orthorhombic CoNi₂Cu₃ (Pmmm), (110) surface plane, 4.1 Å thick film
functional: PBE
near-Fermi-level density of states (DOS, window half-width ≈ 0.2 eV): 0.936 states/eV per atom
DOS spin polarization near EF: -62.87 %
largest local spin magnetic moment μ_spin: 1.922 μB

orthorhombic RuCoNiSi₆ (Imm2), (100) surface plane, 5.7 Å thick film
functional: LDA
WF: 4.9 eV

hexagonal K₃B₂Nb₃O₁₂ (P6̄2m), neutral niobium-on-potassium antisite defect, 40-atom simulation cell, with respect to the elemental phases
functional: PBE
E_form: 5.9 eV

cobalt disilicide (CoSi₂), thin film exposing the (110) face, ~11 Å thick, outermost Si replaced by Cu
functional: WC
near-Fermi-level density of states (DOS, window half-width ≈ 0.2 eV): 0.544 states/eV per atom
DOS spin polarization near EF: -4.65 %
largest local spin magnetic moment μ_spin: 0.469 μB

cubic RuGe (Pm3̄m), (110) surface plane, 17.0 Å thick film
functional: r2SCAN+rVV10
WF: 4.9 eV

tetragonal gallium antimonide (GaSb) (I4̄m2), (100) surface plane, 10.9 Å thick film
functional: LDA (VWN)
remark: doubtful: it includes the strain energy of another functional's geometry
specific surface energy: 0.6 J/m^2

defect chalcopyrite cadmium gallium selenide (I4̄), neutral gallium-on-cadmium antisite defect, referenced to the elemental phases, 35 atoms per supercell, biaxial ε∥ = +3% in (001)
functional: LDA
remark: doubtful: it includes the strain energy of another functional's geometry
E_form: 0.9 eV

HfZr3Nb4N8 (P-6m2)
functional: PBE
near-Fermi-level density of states (DOS, window half-width ≈ 0.4 eV): 0.368 states/eV per atom

tetragonal Li₄PH (I4₁/a), (001) surface plane, 12.1 Å thick film
functional: r2SCAN
CBM depth below vacuum: 1.8 eV

trigonal Si₃CGe₂ (P3m1), antimony at the germanium position (site 1 of 2), 1 out of 8
functional: PBEsol
near-Fermi-level density of states (DOS, window half-width ≈ 0.4 eV): 0.173 states/eV per atom

AlB₂N₃, 2D sheet
functional: r2SCAN
ionization potential (IP): 5.7 eV

tetragonal CZTS (Cu₂ZnSnS₄) (I4̄), gold at the zinc position, 1 out of 4
functional: PBEsol
lattice parameter along the a axis: 5.382 Å
cell parameter along the c axis: 10.86 Å
mean distance between the dopant and its 4 nearest neighbours: 2.446 Å
volume change per atom: 0.843 %

monoclinic Li₃PSeS₃ (Cm), chlorine at the selenium position, 1 out of 8
functional: HSE06
remark: doubtful
computed largest gap near EF: 1.774 eV

trigonal BaCa₂S₃ (P3̄m1)
functional: PET-OMat-S (machine-learned potential)
ΔHf: -2.1 eV atom⁻¹

orthorhombic IrPtSi₂ (Pmn2₁), (100) surface plane, 3.5 Å thick film
functional: LDA
WF: 4.8 eV

orthorhombic NbW₂O₈ (Amm2)
functional: PET-OMat-S (machine-learned potential)
remark: doubtful: the cell and its end members may not have kept one structure
energy relative to the composition-weighted average of W₃O₈ and Nb₃O₈ in their Cmmm forms: -70.72 meV atom⁻¹